Calculated properties

| Crystal | Method | Result |
|---|---|---|
| chalcopyrite BeSiAs2 | derived from AMSET without the carriers' screening of phonons (r2SCAN's bands fitted to HSE06's, with spin-orbit coupling), and from the phonons' Boltzmann equation (r2SCAN) | peak figure of merit with electrons at 600 K for the lattice scaled from 300 K 0.063 |
| orthorhombic Ti3Sn | r2SCAN, from the Fermi surface | mean plasma frequency 1.58 eV |